Computed values

- Al5As5InN (space group Pmm2): GFN1-xTB (tight binding) volume 20.2 Å³/atom
- Pt8Ti (space group I4/mmm), -3% uniaxial strain along [110]: PBEsol density of states within about 0.2 eV of the Fermi level 0.908 states/eV per atom, energy relative to the unstrained cell 8.520 meV/atom, uniaxial stress, positive in tension -5.898 GPa
- In5PdY3 (space group P-62m): r2SCAN (remark: without LO-TO splitting) highest zone-center phonon frequency 168 cm-1
- AlCeNi (space group P-62m): r2SCAN+rVV10 formation energy -0.53 eV/atom
- CoLa5Sn (space group P4/mmm): PBEsol calculated band gap 0.00 eV
- AlGaIn2Sb4 (space group Amm2): vdW-DF-C09 lowest optical phonon at the zone centre (negative if imaginary) 30.52 cm⁻¹
- TaMo2 (space group Fd-3m): r2SCAN density of states within about 0.2 eV of the Fermi level 0.934 states/eV per atom, shear modulus (Hill average) 57.58 GPa, Young's modulus (Hill average) 160.3 GPa, elastic constant C11 299.4 GPa, elastic constant C12 220.4 GPa, elastic constant C44 74.16 GPa
- Ag2BaS3SeSi (space group Cmc21): r2SCAN formation energy -1.05 eV/atom